Calculations on tricarbonyl(trimethylenemethane)ruthenium adsorbed on a full inhibitor layer of butanethiol (bound by BuSH → C4H9S* + H*; 0.8 per nm²) on bare amorphous HfO2 surface (A = 1.19 nm², P = 10 Pa) with transition-state theory on ωB97M-V//r²SCAN+rVV10 (remark: not checked against measurements; one patch of a glass that a learned potential made; with estimated vibrations) yield a log10 of the equilibrium fractional coverage by the intact molecule at 250 °C, ignoring reactions of -1.8.
Calculations on H2O adsorbed on a full inhibitor layer of ethanol (bound by EtOH + OH* → C2H5O* + H2O; 4.7 per nm²) on amorphous Ta2O5 with 4.7×10¹⁴ OH/cm² (A = 1.27 nm², P = 10 Pa) with transition-state theory on r²SCAN+rVV10 (remark: this method missed its lab check on layers' densities and losses; one patch of a glass that a learned potential made; the slab has a lower form) yield a log10 of the equilibrium fractional coverage by the intact molecule at 250 °C, ignoring reactions of -5.9.
Calculations on bis(ethylcyclopentadienyl)ruthenium adsorbed on a full inhibitor layer of p-toluidine (bound by toluidine → C7H8N* + ½ H2; 1.9 per nm²) on clean ruthenium (0001) surface (A = 1.57 nm², P = 10 Pa) with transition-state theory on optB88-vdW//r²SCAN+rVV10 (remark: not checked against measurements; with estimated vibrations) yield a log10 of the equilibrium fractional coverage by the intact molecule at 250 °C, ignoring reactions of -5.4.
With transition-state theory on HSE06-D3(BJ)//r²SCAN+rVV10, we obtain for hydridodimethylaluminium adsorbed on a full inhibitor layer of (dimethylamino)trimethylsilane (bound by SiMe3(NMe2) + H* → SiC3H9* + C2H7N; 0.7 per nm²) on amorphous SiO2 with a methylated surface, used as a model of SiOCH, having 2.8 Si-CH3 and 1.4 OH per square nanometer (A = 1.45 nm², P = 10 Pa) (remark: not checked against measurements; one patch of a glass that a learned potential made; the slab may have a lower form; with estimated vibrations) a log10 of the equilibrium fractional coverage by the intact molecule at 250 °C, ignoring reactions of -6.4.